First-principles data

[r²SCAN-D4//ωB97X-D3(BJ)] ligand exchange between VCl4 and SiH3N(CH3)2 to give V(N(CH3)2)Cl3 and SiH3Cl in the gas phase (remark: not checked against measurements): reaction enthalpy ΔHr (298 K) = -55.2 kJ/mol
[r²SCAN-D4//ωB97X-D3(BJ)] gas-phase dissociation MoCl(NCMe)2 → MoCl(NCMe) + MeCN, NCMe: acetonitrile (remark: not checked against measurements; a ground state's spin is unsure): dissociation energy at 0 K = 2.13 eV
[HSE06 ΔSCF on r²SCAN geometries] ZB GaAs, pair made of interstitial Li and Zn incorporated on the Ga sublattice (Li_i–Zn_Ga), charge 0, atom: Li with 4 As at 2.46 to 2.53 Å, 1 Zn at 2.79 Å and 5 Ga at 2.88 to 2.95 Å, part of the defect (remark: such values missed their lab check, which had only other elements; one k-point can split like atoms by about 0.3 eV): Li 1s core-level binding energy shift relative to substitutional Li on the Ga site in charge state -2 = 2.77 eV
[r²SCAN+rVV10] (001)-oriented polar orthorhombic Hf0.5Zr0.5O2 (space group Pca2_1) between short-circuited tantalum-terminated TaN(111) electrodes, 8 cation planes thick, ordered alloy, rock-salt TaN strained to fit the film, abrupt single-domain model, polarization counted from cubic fluorite, with 1 O removed for each outermost cation at its top interface, at the top electrode (remark: this method missed its lab check; an electrode reconstructed; includes any change in the interface's bonding): change in electron Schottky barrier height on polarization reversal (P away from minus toward the electrode) = 1.03 eV, effective screening length of the electrodes = 0.086 Å
[HSE06 ΔSCF] coherent epitaxial Si0.5Ge0.5 film on Si(001), Ge atom (bonded to 1 Si at 2.42 Å and 2 Ge at 2.48 to 2.49 Å; 2.0 Å from the defect's centre; 6.1 Å into the Si0.5Ge0.5 from the interface) at a Si vacancy (charge -2; 4.9 Å into the Si0.5Ge0.5 from the interface) in a stack (remark: atoms' shifts narrowly missed their lab check; one small model of the interface): Ge 2p CLS vs. the mean BE in the defect-free Si0.5Ge0.5 interior = -1.16 eV
[RPBE//rev-vdW-DF2] chd* → cyclo[CH2CHCHCHCHCH]* + H* on Mo(110) at a CH2CHCH2 precoverage of 2.7 nm⁻², 1.12 nm² cell, chd: 1,3-cyclohexadiene (remark: the layer rearranges into a higher form than its reference, and a lower one may exist; any barrier to entering the layer is left out): ETS relative to the gas-phase reactant = 0.40 eV
[r²SCAN+rVV10] (Sr, Ta) co-doped monoclinic Hf0.5Zr0.5O2 (P21/c) with 3.12% Sr and 6.25% Ta on the cation sites, stress-free, one quasi-random Zr15Hf14Ta2SrO64 cell (remark: not checked against measurements): energy above the polar orthorhombic phase (Pca2_1) = -33.7 meV per formula unit
[HSE] diamond-cubic Ge, pair made of a substitutional S dopant and a substitutional Ga dopant (S_Ge–Ga_Ge), at the measured lattice, charge 0, spin 1/2, about C3v symmetry, nucleus: Ge with 3 Ge at 2.45 to 2.46 Å and 1 S at 2.48 Å, with the most spin, mean of 3 alike (remark: the cell is far too small for this state; sensitive to the k-mesh; the isotropic part lacks core polarization): isotropic component of the germanium-73 hyperfine tensor = -53.8 MHz, uniaxial part (A∥ − A_iso)/2 of the Ge-73 hyperfine tensor = -5.27 MHz
[DD-PBE0 on HSE06 geometries] C (Fd-3m), Be on C's site next to Mg on C's site, charge 0, spin 1, about C3v symmetry, nucleus: Be with 6 C at 1.63 to 1.89 Å and 1 Mg at 1.90 Å, part of the defect, 3.47 Å from the atom with the most spin: isotropic hyperfine coupling constant for ⁹Be = 0.55 MHz, ⁹Be anisotropic hyperfine parameter b (A∥ = a + 2b) = -0.11 MHz, ⁹Be quadrupole coupling constant = 1.89 MHz, Voronoi atomic spin population ρ = 0.005 electrons
[r²SCAN+rVV10] wurtzite GaN with Mg on 16.7% of the cation sites and Ti on 16.7% of the cation sites, (0001) film at -2% biaxial strain, one quasi-random Ga32Mg8Ti8N48 cell, uniform polarization reversal through the layered hexagonal structure (remark: not checked against measurements): polarisation switching barrier = 497.4 meV per formula unit, ΔE between final and initial polarization states, E_final − E_initial, with dopants kept on their original sites = 1.4 meV per formula unit, switched charge density along c divided by two (Ps) = 136.0 μC/cm2
[BEEF-vdW on rescaled rev-vdW-DF2 geometries] NiAl(100) slab with one B atom substituted at the Ni site 1.4 Å below its Al-terminated surface, B relaxes off the site (remark: the same calculation in rev-vdW-DF2 missed its lab check on pure metals; the clean slab may be magnetic): B_Ni defect formation energy with chemical potentials from gas-phase BH3 minus 3/2 H2 for B and the ferromagnetic elemental solid for Ni = 0.30 eV
[GGA-PBEsol] α-cristobalite SiO2(101) with 4.9 single silanols per nm², band of the rock of CH3 bonded to O (6 modes per cell) at the reacting site after the step O-H* + Si(nPr)(OMe)3 → O-Si(OMe)3* + C3H8, 1.6 nm² cell (remark: not checked against measurements; the product may have lower forms; rough, from few k-points): in-plane IR intensity per cell (x + y) = 260 km/mol
[ωB97M-V//r²SCAN+rVV10] NF3 adsorbed on hydroxylated wurtzite ZnO(0001), with 5.6 bridging OH per nm², coverage 0.92 per nm², reacted: split into NO (with O from the surface, on O) and 3 × F (on Zn), 3 F-N bonds opened (remark: not checked against measurements; the slab has an unscreened polarization field; other products may be lower): reactive adsorption energy relative to the gas-phase molecule (negative = exothermic) = -6.08 eV
[HSE06 on r²SCAN geometries] amorphous In-Zn oxide (In:Zn = 1:2), Zn atom (neighbours O at 1.95, 1.96 and 2.03 Å; H at 1.60 Å; nearest metal Zn at 2.69 Å; 1.6 Å from the defect) at interstitial H (charge -1; as H on metal; nearest metals Zn at 1.6 Å, In at 1.8 Å, Zn at 2.4 Å, Zn at 2.9 Å and Zn at 3.1 Å) (remark: such values missed their lab check; a learned potential made the glass; usually not the lowest form at this charge): ⁶⁷Zn quadrupolar coupling constant C_Q = -15.1 MHz, asymmetry ηQ of the quadrupole coupling tensor = 0.46
[rev-vdW-DF2] hydroxylated α-Al2O3(0001) surface with 15.3 bridging OH groups per nm², band of the C-H stretch of CH bonded to two C and Ru (the lower in wavenumber of 2 such; 3 modes per cell) at the reacting site after the step Ru(chd)(CO)3 → Ru(chd)(CO)2* + CO (chd = 1,3-cyclohexadiene), 1.4 nm² cell (remark: the product may have lower forms): d_avg of the bonds involved in the stretching mode = 1.097 Å
[r²SCAN-D4//ωB97X-D3(BJ)] bimolecular oxidative-addition reaction between Rh(CH2CHCH2)(CO)2(g) and N2H4(g) producing Rh(CH2CHCH2)(NH2)2(CO)2(g) (remark: the same calculation in ωB97M-V missed its lab check on transition metals' reaction enthalpies; a species has a lower, rearranged form): reaction enthalpy ΔHr (298 K) = 11.6 kJ/mol